BaCa2LaPd (space group P4/mmm) / r2SCAN meta-GGA / ε″ (interband, 0.5 eV): 51 / ε″ (interband, 0.75 eV): 35 / ε″ (interband, 1 eV): 26 / ε″ (interband, 1.25 eV): 20 / ε″ (interband, 1.5 eV): 16 / ε″ (interband, 2 eV): 13
La2Ag3Au4 (space group No. 69) / r2SCAN meta-GGA / ε″ (interband, 0.5 eV): 87 / ε″ (interband, 0.75 eV): 45 / ε″ (interband, 1 eV): 31 / ε″ (interband, 1.25 eV): 25 / ε″ (interband, 1.5 eV): 19 / ε″ (interband, 2 eV): 13
YScAu6 (space group Pmm2) / r2SCAN meta-GGA / ε″ (interband, 0.5 eV): 83 / ε″ (interband, 0.75 eV): 59 / ε″ (interband, 1 eV): 30 / ε″ (interband, 1.25 eV): 21 / ε″ (interband, 1.5 eV): 18 / ε″ (interband, 2 eV): 13
Cu3V4O12 (space group No. 204) / r2SCAN+U / ε″ (interband, 3 eV): 9.0 / ε″ (interband, 5 eV): 5.0
Tm6Zn23 (space group No. 225) / r2SCAN meta-GGA / ε″ (interband, 0.5 eV): 58 / ε″ (interband, 0.75 eV): 47 / ε″ (interband, 1 eV): 48 / ε″ (interband, 1.25 eV): 43 / ε″ (interband, 1.5 eV): 42 / ε″ (interband, 2 eV): 24
CaFeCuC (space group No. 129) / r2SCAN meta-GGA / ε″ (interband, 0.5 eV): 45 / ε″ (interband, 0.75 eV): 75 / ε″ (interband, 1 eV): 33 / ε″ (interband, 1.25 eV): 21 / ε″ (interband, 1.5 eV): 13 / ε″ (interband, 2 eV): 13
BaCu2Ga (space group P63/mmc) / r2SCAN meta-GGA / ε″ (interband, 3 eV): 3.9 / ε″ (interband, 5 eV): 4.2
PdAu6 (space group No. 123) / r2SCAN meta-GGA / ε″ (interband, 3 eV): 10 / ε″ (interband, 5 eV): 5.2
Nd2BiN (space group P4/nmm) / r2SCAN+rVV10 / ε″ (interband, 3 eV): 12 / ε″ (interband, 5 eV): 9.9
Sc3Pd4Cu (space group No. 166) / r2SCAN meta-GGA / ε″ (interband, 3 eV): 8.5 / ε″ (interband, 5 eV): 11
TaPd2Pt5 (space group No. 139) / r2SCAN meta-GGA / ε″ (interband, 3 eV): 18 / ε″ (interband, 5 eV): 6.7
NdRuSi2 (space group No. 11) / r2SCAN meta-GGA / ε″ (interband, 0.5 eV): 34 / ε″ (interband, 0.75 eV): 29 / ε″ (interband, 1 eV): 17 / ε″ (interband, 1.25 eV): 17 / ε″ (interband, 1.5 eV): 16 / ε″ (interband, 2 eV): 13